| Formula | Space group | System | Method | Remark | Substitution energy [eV] |
|---|---|---|---|---|---|
| KZn4P3 | R-3m, No. 166 | sulfur dopant on a phosphorus site (6-fold site), 1 in 12 | DFT-LDA | doubtful: it includes the strain energy of another functional's geometry | -0.4 |
| SC16 GaAs | - | selenium dopant on an arsenic site, 1 in 16 | PBEsol+D3(BJ) | doubtful: it includes the strain energy of another functional's geometry | 0.1 |
| tetragonal Pt3Al | P4/mbm, No. 127 | rhodium dopant on an aluminum site, 1 in 8 | r²SCAN | - | 4.1 |
| HfTi9Ge6 | P312 | As substituting for Ge, 1 in 12 | GGA-PBEsol | - | -0.6 |
| NiAu3 | P4/mmm | Ag substituting for Au (next to 12 Au), 1 in 24 | DFT-LDA | doubtful: it includes the strain energy of another functional's geometry | -0.2 |
| Zr9Mo4O3 | P6_3/mmc, No. 194 | hafnium dopant on a zirconium site (14-fold site), 1 in 18 | r²SCAN | - | 0.0 |
| ScCoSn4 | Fmmm, No. 69 | iron dopant on a cobalt site, 1 in 4 | GGA-PBEsol | - | 0.3 |
| Zr2S | P6_3/mmc, No. 194 | tin dopant on a zirconium site, 1 in 16 | GGA-PBEsol | - | 0.8 |
| Ag6InSn | P-6m2 | Ga substituting for Sn, 1 in 6 | HSE | - | 0.0 |
| In5AlP4Sb2 | P3m1, No. 156 | sulfur dopant on an antimony site (site 1 of 2), 1 in 6 | GGA-PBEsol | doubtful | -0.7 |
| MoCu3Te4 | P-43m, No. 215 | iodine dopant on a tellurium site, 1 in 16 | DFT-LDA | doubtful: it includes the strain energy of another functional's geometry | 0.4 |
| CaY3Ni8 | Cm, No. 8 | zinc dopant on a nickel site (site 3 of 4), 1 in 24 | HSE | - | -0.3 |
| stannite Cu2HgGeS4 | I-42m, No. 121 | niobium dopant on a mercury site, 1 in 5 | SOGGA | doubtful: it includes the strain energy of another functional's geometry | 0.3 |
| AsTeS2 | P1 | Ge substituting for As (site 1 of 2), 1 in 8 | HSE | doubtful: it includes the strain energy of another functional's geometry | 1.3 |
| Hf5Si3 | P6_3/mcm, No. 193 | gallium dopant on a silicon site, 1 in 12 | PET-MAD-S 1.6 (machine-learned potential) | - | 0.7 |
| TaWN | P4/nmm | Sb substituting for Ta, 1 in 8 | HSE | - | 5.6 |
| In3Bi3Se8 | R-3m, No. 166 | silicon dopant on a bismuth site, 1 in 6 | MACE-MPA-0 (machine-learned potential) | - | 1.0 |
| Mg2AgGaTe4 | I-42m | Al substituting for Ga, 1 in 4 | GGA-PBEsol | - | -0.3 |
| VRh3 | Pm-3m | Mo substituting for V, 1 in 8 | N12 | doubtful: it includes the strain energy of another functional's geometry | 0.6 |
| PdNi2Si3 | P4mm, No. 99 | aluminum dopant on a silicon site (site 1 of 6), 1 in 24 | r2SCAN+SOC | doubtful: it includes the strain energy of another functional's geometry | -0.9 |
| Sr2Pt3GaSi4 | C222, No. 21 | germanium dopant on a silicon site (site 1 of 3), 1 in 12 | LAK | doubtful: it includes the strain energy of another functional's geometry | 0.3 |
| B2 TiRu | - | strontium dopant on a titanium site, 1 in 16 | MACE-MPA-0 (machine-learned potential) | - | 4.8 |
| Sr3GeO5 | I4/mcm, No. 140 | gallium dopant on a germanium site, 1 in 4 | r²SCAN | - | 1.5 |
| TiRh3 | Pm-3m | Ca substituting for Rh, 1 in 24 | PET-MAD-S 1.6 (machine-learned potential) | - | 2.0 |
| Y2Ni3ZnGe4 | P-4m2, No. 115 | indium dopant on a zinc site, 1 in 4 | MACE-MPA-0 (machine-learned potential) | - | 0.7 |
| Y2IrPdC | P4/mmm, No. 123 | lutetium dopant on an yttrium site, 1 in 12 | r²SCAN | - | 0.0 |
| NaGeSbO5 | C2/c | Ga substituting for Ge, 1 in 6 | optB88-vdW | doubtful: it includes the strain energy of another functional's geometry | 1.3 |
| GeSi11 | C222 | Sn substituting for Ge, 1 in 4 | optB88-vdW | doubtful: it includes the strain energy of another functional's geometry | 0.6 |
| Cr5Al8 | R3m | Si substituting for Al (next to 9 Al and 3 Cr), 1 in 16 | MACE-MPA-0 (machine-learned potential) | - | -0.3 |
| CaWO4 | C2/c, No. 15 | hafnium dopant on a calcium site, 1 in 4 | SOGGA | - | 1.4 |
| MnFe2Pt2Ni | P4/mmm, No. 123 | aluminum dopant on an iron site (site 3 of 3), 1 in 16 | MACE-MPA-0 (machine-learned potential) | not the ground state | -1.7 |
| Rh3Pt4Pd | C2/m, No. 12 | silver dopant on a rhodium site (next to 8 Pt and 4 Rh), 1 in 12 | GGA-PBEsol | - | 0.4 |